Formula  Space group  Functional  Remark  ΔHf [eV/atom]
Fe2CoGe  No. 216  MS-B86bl  doubtful: it includes the strain energy of another functional's geometry  -0.25
RhPtCu2Al2  No. 42  TM  doubtful: it includes the strain energy of another functional's geometry  -0.17
ordered Sb2Se0.5S0.5  No. 164  r2SCAN+rVV10  -  -0.11
Hg2NCl  P63/mmc  PET-MAD-S 1.6 (machine-learned potential)  -  0.04
LaY2Fe9  R-3m  SevenNet-l3i5 (machine-learned potential)  -  -0.10
MgLaNi2Bi2  No. 164  DFT (PBEsol)  -  -0.41
A15 Nb3Pt  -  PET-OMat-S (machine-learned potential)  -  -0.43
Hg3Zn2Te5  Cm  DFT (PBEsol)  -  -0.24
MnCoNbSi2  No. 119  DFT (PBEsol)  not the ground state  -0.46
MnFe2Sn  No. 123  MACE-MPA-0 (machine-learned potential)  doubtful: it relaxed to a cell whose proportions differ from the given one's by over 8%  0.09
RbAgF3  I4/mcm  r2SCAN+rVV10  doubtful: it includes the strain energy of another functional's geometry  -2.13
CrFe5Zn2  No. 139  r2SCAN meta-GGA  doubtful: it relaxed to a cell whose proportions differ from the given one's by over 8%  0.08